the (100) facet of RuAl, Al-terminated, with adsorbed Al atoms (1.07 nm² cell) was studied in optB88-vdW//rev-vdW-DF2 (remark: not checked against measurements), where its mean formation energy per adsorbate under Al-rich conditions (μ_Al of the bulk solid) at 0.9 nm⁻² equals 0.68 eV and its mean formation energy per adsorbate under Al-rich conditions (μ_Al of the bulk solid) at 13.0 nm⁻² equals 0.02 eV.